First-principles data

Compound	System	Theory	H-C distance at the transition state (a bond that the reaction forms) [Å]	Mn-O distance at the transition state (a bond that the reaction forms) [Å]	O-H distance at the transition state (a bond that the reaction breaks) [Å]	Mn-C distance at the transition state (a bond that the reaction breaks, shortest of 5) [Å]	Mn-C distance at the transition state (a bond that the reaction breaks, longest of 5) [Å]	Lower bound on the transition state's imaginary frequency [cm-1]
α-cristobalite SiO2(101) with 4.9 single Si-OH groups per nm²	reaction O-Mn(EtCp)* + H2O → O-Mn(OH)* + EtCpH (co-reactant's ligand exchange; following O-H* + Mn(EtCp)2 → O-Mn(EtCp)* + EtCpH; the grafted Mn is bonded to one O and one OH of the surface), in-plane supercell area 1.63 nm²	r2SCAN+rVV10	1.36	2.08	1.30	2.32	3.18	986